Simulation summary

Q: What does B3LYP-D4/C-PCM give for the third transition state in the aqueous cleavage of the Ta-O bond of TaO(OH)2-OTaO(OH)2 (a cluster model of Ta2O5) by HO2⁻ (keeping its O-O bond) (3 further explicit waters, etchant at 1 mol/L, a path on which the metal first binds the new group; at this point: H transfer)?
A: The Ta–O distance to the leaving group is 2.020 Å and the magnitude of the imaginary vibrational frequency is 555 cm-1.

Task: estimate the B3LYP-D4/C-PCM result for the intermediate state in Ta-O bond cleavage by F⁻(aq) in Ta2O5 modeled as the cluster TaO(OH)2-OTaO(OH)2 (no further explicit waters, etchant at 1 mol/L, a path on which the metal first binds the new group; at this point: with the bond whole and a new group other than water on the metal).
Answer: Ta–O distance to the leaving group 2.028 Å, internuclear separation R(Ta–F) of the new bond 1.981 Å and angle θ between the newly formed bond and the bond to the leaving group (LG) 83 °

Q: What does ωB97X-D3(BJ) give for the gas-phase conversion of Ta(CH3O)Cl4 to Ta(CH3O)2Cl3 via protonolysis by CH3OH with release of HCl?
A: The Ta-O distance (new bond, first product) is 1.87 Å, the Mayer bond order of the new Ta-O bond in the first product is 1.21, the Ta Hirshfeld charge (first product) is 0.69 e, the length of the new hydrogen–chlorine bond in the second reaction product is 1.28 Å and the H–Cl Mayer bond order in the second product (new bond) is 0.99.